{"formula": "gaseous AsH2(OiPr)", "case": "name: isopropoxyarsine", "xc": "G0W0@ωB97X-D3(BJ)//ωB97X-D3(BJ)", "remark": "not checked against measurements", "binding energy of occupied level 12, counted from the highest, with levels of like energy grouped [eV]": 20.5, "binding energy of occupied level 13, counted from the highest, with levels of like energy grouped [eV]": 22.6, "binding energy of occupied level 14, counted from the highest, with levels of like energy grouped [eV]": 24.7, "binding energy of occupied level 15, counted from the highest, with levels of like energy grouped [eV]": 30.7}